Simulation summary

With DFT-LDA, we obtain for SnGe3TeSe3 (Pm) (+0.8% biaxial strain in the (001) plane) (remark: doubtful) an average electron effective mass of 0.22 m0.
Calculations on CaCu5-type Cu5Y (P6/mmm) with RPBE yield an average DOS within approximately ±0.2 eV of the Fermi level of 0.570 states/eV per atom.